Computed values

Calculations on Sc$_{3}$BSe$_{6}$ in P1, #1 with r2SCAN+rVV10 yield a volume of 23.1 Å³/atom.